A surface C atom (bonded to 3 C, and to Si of the adsorbate; 0.1 Å above the adsorbate-free surface's top heavy atom) beside reacted SiH4 (split into SiH3 (on C) and H (on C)) on bare diamond(100) with an (2×1) reconstruction of symmetric dimers (areal coverage of 0.99 per square nanometer) was studied in r²SCAN+rVV10 (remark: other products may be lower), where its shortest bond length C-C equals 1.54 Å, its longest bond length C-C equals 1.63 Å and its bond length C-Si (to the adsorbate) equals 1.91 Å.

the gas-phase ligand exchange NbI5 + SiH2Cl2 → NbHI4 + SiHCl2I was studied in PW6B95-D3(BJ)//ωB97X-D3(BJ) (remark: not checked against measurements), where its reaction enthalpy at 298 K equals 16.1 kJ/mol.

the aqueous oxidation of the Si-Sb bond of Si(OH)3-SbH2 (a cluster model of antimony-doped silicon) by peracetic acid (3 further explicit waters, etchant at 1 mol/L, a third alternative to the lowest path found, multistep oxidation) was studied in LC-ωPBE-D3(BJ)/SMD//B3LYP-D4 (remark: this method missed its lab check; rough, as a constrained structure stands in for a saddle), where its Gibbs energy barrier at 25 °C (largest rise from the reactants or any minimum reached first) equals 107.2 kJ/mol.

SiO2 (silica) (space group P4_12_12, #92) (α-cristobalite type, uniaxial-stress tension in the [110] direction, remaining stresses relaxed) was studied in r2SCAN (remark: the structure may change to another form before the highest stress; past the peak, where the crystal may have given way; past the first instability in r2SCAN), where its true tensile stress (at 55% tensile strain) equals 52.9 GPa.